{"compound": "trigonal In2GaP3", "space_group": "P3m1, no. 156", "system": "-2.25% isotropic strain within the (0001) plane", "method": "GFN1-xTB (tight binding)", "strain energy per atom [meV atom⁻¹]": 10.62, "half-trace of the in-plane stress tensor (compression negative) [GPa]": -3.088}
{"compound": "triclinic W8NbMo", "space_group": "P-1, no. 2", "system": "-1.5% isotropic strain within the (001) plane", "method": "PET-OMAD-S (machine-learned potential)", "strain energy per atom [meV atom⁻¹]": 9.740, "half-trace of the in-plane stress tensor (compression negative) [GPa]": -6.707}
{"compound": "orthorhombic Ta7Mo", "space_group": "Cmmm, no. 65", "system": "-1.6% isotropic strain within the (010) plane", "method": "EAM (force field)", "strain energy per atom [meV atom⁻¹]": 6.662, "half-trace of the in-plane stress tensor (compression negative) [GPa]": -3.743}
{"compound": "HP-clinoenstatite MgSiO3", "system": "-0.75% isotropic strain within the (001) plane", "method": "PBEsol", "strain energy per atom [meV atom⁻¹]": 0.820, "half-trace of the in-plane stress tensor (compression negative) [GPa]": -1.760}
{"compound": "trigonal La3LuO6", "space_group": "P3m1, no. 156", "system": "+2.4% strain applied along the [0001] axis", "method": "r2SCAN", "strain energy per atom [meV atom⁻¹]": 2.791, "longitudinal stress in uniaxial tension (+) or compression (−) [GPa]": 2.432}
{"compound": "tetragonal MgZr3", "space_group": "I4/mmm, no. 139", "system": "+1.5% isotropic strain within the (001) plane", "method": "PET-MAD-S 1.6 (machine-learned potential)", "strain energy per atom [meV atom⁻¹]": 1.005, "half-trace of the in-plane stress tensor (compression negative) [GPa]": 0.443}
{"compound": "monoclinic BiRhI6", "space_group": "C2, no. 5", "system": "-0.75% strain applied along the [100] axis", "method": "SevenNet-l3i5+D3(BJ) (machine-learned potential)", "strain energy per atom [meV atom⁻¹]": 0.151, "longitudinal stress in uniaxial tension (+) or compression (−) [GPa]": -0.173}
{"compound": "Mo2RuIr5Al4", "space_group": "I4/mmm", "system": "-1.6% uniaxial strain along [100]", "method": "PET-MAD-S 1.6 (machine-learned potential)", "strain energy per atom [meV atom⁻¹]": 3.361, "longitudinal stress in uniaxial tension (+) or compression (−) [GPa]": -4.869}
{"compound": "4H-ZnS", "space_group": "P63mc, no. 186", "system": "+1% strain applied along the [0001] axis", "method": "PBEsol", "strain energy per atom [meV atom⁻¹]": 0.512, "longitudinal stress in uniaxial tension (+) or compression (−) [GPa]": 1.242}
{"compound": "cubic TaPtAl", "space_group": "F-43m, no. 216", "system": "-2.4% strain applied along the [110] axis", "method": "mBEEF", "strain energy per atom [meV atom⁻¹]": 7.800, "longitudinal stress in uniaxial tension (+) or compression (−) [GPa]": -5.703}
{"compound": "tetragonal ordered Mg0.5Hg0.5Te", "space_group": "P-4m2, no. 115", "system": "+1% isotropic strain within the (001) plane", "method": "PET-OMat-S+D3(BJ) (machine-learned potential)", "strain energy per atom [meV atom⁻¹]": 0.659, "half-trace of the in-plane stress tensor (compression negative) [GPa]": 0.319}
{"compound": "Mg3ZnTe4", "space_group": "P-43m", "system": "+4.5% biaxial strain in the (111) plane, other dimensions held", "method": "MS1", "strain energy per atom [meV atom⁻¹]": 33.79, "half-trace of the in-plane stress tensor (compression negative) [GPa]": 3.437}
{"compound": "B1 CdS", "system": "+3% biaxial (111) strain at constant perpendicular cell length", "method": "TM", "strain energy per atom [meV atom⁻¹]": 18.29, "half-trace of the in-plane stress tensor (compression negative) [GPa]": 4.951}
{"compound": "K2NiF4-type Ba2SnO4", "system": "+4.5% strain applied along the [100] axis", "method": "rigid-ion Morse (force field)", "strain energy per atom [meV atom⁻¹]": 14.26, "longitudinal stress in uniaxial tension (+) or compression (−) [GPa]": 5.897}
{"compound": "Ag2ZnSnS4", "space_group": "Pc", "system": "-0.75% biaxial strain in the (001) plane", "method": "PET-MAD-S 1.6 (machine-learned potential)", "strain energy per atom [meV atom⁻¹]": 0.547, "half-trace of the in-plane stress tensor (compression negative) [GPa]": -0.515}
{"compound": "orthorhombic ordered Sc0.75Ga0.25N", "space_group": "Pmmm, no. 47", "system": "+2.4% biaxial (010) strain at constant perpendicular cell length", "method": "PBEsol", "strain energy per atom [meV atom⁻¹]": 17.85, "half-trace of the in-plane stress tensor (compression negative) [GPa]": 10.70}